Simulation summary

| compound | symmetry | method | remark | result |
|---|---|---|---|---|
| AgZn$_5$C$_3$ | No. 147 | r2SCAN meta-GGA | - | net magnetic moment μ 0.00 μB/atom |
| GeNb$_2$O$_7$ | No. 14 | r2SCAN+rVV10 | - | calculated density 5.58 g/cc; energy relative to the most stable decomposition products 32 meV/atom; atomisation energy per atom 6.35 eV atom⁻¹ |
| Ir$_2$OS$_3$ | No. 14 | r2SCAN+rVV10 | - | formation enthalpy -0.56 eV atom⁻¹ |
| VOSe | No. 12 | HSE06+D3 | - | V/N 15.8 Å³ per atom |
| Ag$_5$TiS$_4$ | No. 2 | r2SCAN+rVV10 | - | calculated density 6.09 g/cc; energy relative to the most stable decomposition products 48 meV/atom; atomisation energy per atom 3.78 eV atom⁻¹ |
| SrI2 | Pbca | HSE06 hybrid DFT | - | calculated minimum vertical gap between the valence and conduction bands 4.87 eV |
| CoSi(BO$_3$)$_2$ | No. 148 | r2SCAN+U | the magnetic order is undecided | net magnetic moment μ 0.30 μB/atom |
| MoSeF7 | P3m1 | r2SCAN+U+rVV10 | - | formation enthalpy -2.18 eV atom⁻¹ |
| RePdP$_2$ | No. 11 | r2SCAN+rVV10 | - | formation enthalpy -0.38 eV atom⁻¹ |
| La$_3$Ga$_2$P | No. 65 | r2SCAN meta-GGA | - | bulk modulus 60 GPa |
| Li$_4$Mn$_8$Fe$_3$AlO$_{16}$ | No. 6 | r2SCAN+U | - | maximum local magnetic moment 4.00 Bohr magnetons; saturation magnetisation μ_0M_s 0.75 T; ferromagnetic stabilization energy relative to the lowest competing magnetic order -170 meV per magnetic atom |
| LaVF$_7$ | No. 59 | the learned potential PET-OMATPES, at its own relaxed structure and not DFT's | - | equilibrium volume predicted by a machine-learned interatomic potential 12.82 Å³ per atom; MLFF-predicted E$_{form}$ after MLFF relaxation -3.693 eV atom⁻¹; energy relative to competing phases from a machine-learning potential at its own optimized geometries 25 meV/atom |
| Mn$_4$AlSnGe | No. 12 | r2SCAN meta-GGA | the magnetic order is undecided | maximum local magnetic moment 4.01 Bohr magnetons; saturation magnetisation μ_0M_s 0.00 T; modulus of the electron spin polarization P(E$_F$) 0.00 %; ferromagnetic stabilization energy relative to the lowest competing magnetic order -47 meV per magnetic atom |
| Ga$_2$HfTaN$_5$ | No. 29 | r2SCAN meta-GGA | - | formation enthalpy -1.05 eV atom⁻¹ |
| CaLa2ZrSe6 | P21/c | r2SCAN+rVV10 | - | formation enthalpy -2.09 eV atom⁻¹ |
| Cu4TaO4 | P21/c | r2SCAN meta-GGA | - | V/N 12.6 Å³ per atom |